1. clean Si(001)-(2×1) under +1.5% biaxial strain, neutral Al atom on Si's site, surface cell area 2.44 nm²: r2SCAN+rVV10 (remark: a bare dimer is flat rather than buckled in some state; includes a rearrangement of the surface; on this stretched face a flat dimer may be lower) mean length of the Al atom's bonds to the host (in the fourth atomic layer (under a dimer row)) 2.49 Å